Simulation summary

## Pt2Ge5 (C2/c), interstitial B
r2SCAN meta-GGA results
binding energy of a single interstitial B atom: -1.54 eV
relaxation volume of one B interstitial: 11.9 Å3
change in total magnetization of the cell upon insertion of one B atom: 0.00 μ_B

## Nd$_{3}$SbTe$_{2}$ (Immm, #71), interstitial boron atom
r2SCAN+rVV10 results
remark: 4f moments left out
binding energy of a single interstitial B atom: -2.20 eV
relaxation volume of one B interstitial: 6.9 Å3
change in total magnetization of the cell upon insertion of one B atom: 0.00 μ_B

## ZrSc$_{2}$N$_{3}$ (Immm, #71), interstitial boron atom
r2SCAN meta-GGA results
remark: with one N atom pushed out of its site
binding energy of a single interstitial B atom: -4.84 eV
relaxation volume of one B interstitial: 14.8 Å3

## Pb$_{2}$Tb$_{4}$C (I4/mmm, #139), interstitial boron atom
r2SCAN meta-GGA results
remark: 4f moments left out
binding energy of a single interstitial B atom: -1.02 eV
relaxation volume of one B interstitial: 15.8 Å3
change in total magnetization of the cell upon insertion of one B atom: 0.00 μ_B

## CaAl2O4 (P21/c), interstitial B
r2SCAN meta-GGA results
binding energy of a single interstitial B atom: -4.47 eV

## AlIn$_{3}$N$_{4}$ (Cm, #8), interstitial boron atom
r2SCAN meta-GGA results
remark: may include the filling of a band
binding energy of a single interstitial B atom: -1.96 eV

## NbAsTe (Immm, #71), interstitial boron atom
r2SCAN meta-GGA results
binding energy of a single interstitial B atom: -2.49 eV
relaxation volume of one B interstitial: 18.2 Å3
change in total magnetization of the cell upon insertion of one B atom: 0.00 μ_B

## HfZr3N (Pmn21), interstitial B
r2SCAN meta-GGA results
binding energy of a single interstitial B atom: 0.75 eV
relaxation volume of one B interstitial: 8.3 Å3
change in total magnetization of the cell upon insertion of one B atom: 0.00 μ_B

## Ni$_{4}$GeSi$_{3}$ (P2$_{1}$/m, #11), interstitial boron atom
r2SCAN meta-GGA results
binding energy of a single interstitial B atom: -1.95 eV
relaxation volume of one B interstitial: 5.8 Å3
change in total magnetization of the cell upon insertion of one B atom: 0.00 μ_B

## Co13Pt3 (P-6m2), interstitial B
r2SCAN meta-GGA results
binding energy of a single interstitial B atom: -0.42 eV
relaxation volume of one B interstitial: 6.3 Å3
change in total magnetization of the cell upon insertion of one B atom: -1.06 μ_B

## Al$_{6}$Fe (Cmcm, #63), interstitial boron atom
r2SCAN meta-GGA results
binding energy of a single interstitial B atom: -1.23 eV
relaxation volume of one B interstitial: 5.1 Å3
change in total magnetization of the cell upon insertion of one B atom: 0.00 μ_B

## Zr$_{3}$GeN$_{2}$ (P6$_{3}$/mmc, #194), interstitial boron atom
r2SCAN meta-GGA results
binding energy of a single interstitial B atom: -0.61 eV
relaxation volume of one B interstitial: 2.0 Å3
change in total magnetization of the cell upon insertion of one B atom: 0.00 μ_B

## Ti$_{2}$SiC MAX phase, interstitial boron atom
r2SCAN meta-GGA results
binding energy of a single interstitial B atom: -0.22 eV
relaxation volume of one B interstitial: 1.2 Å3
change in total magnetization of the cell upon insertion of one B atom: 0.00 μ_B

## YHfN2 (R-3m), interstitial B
r2SCAN meta-GGA results
remark: with one N atom pushed out of its site
binding energy of a single interstitial B atom: -3.51 eV
relaxation volume of one B interstitial: 15.2 Å3

## RuAlO$_{4}$ (P2$_{1}$/c, #14), interstitial boron atom
r2SCAN meta-GGA results
binding energy of a single interstitial B atom: 4.66 eV
relaxation volume of one B interstitial: 4.5 Å3
change in total magnetization of the cell upon insertion of one B atom: 1 μ_B

## ZrHf$_{3}$N (Cm, #8), interstitial boron atom
r2SCAN meta-GGA results
binding energy of a single interstitial B atom: 0.60 eV
relaxation volume of one B interstitial: 7.1 Å3
change in total magnetization of the cell upon insertion of one B atom: 0.00 μ_B